Computed values

Sr2Mg2ZnIn3Si4 (space group Cm) by r2SCAN → mean bond length between the In site and its 7 nearest neighbours 2.882 Å